zinc-blende ZnPo, Znᵢ⁰, in the zinc-rich limit, using a cell of 32 atoms by r2SCAN (remark: doubtful) → defect formation energy 1.68 eV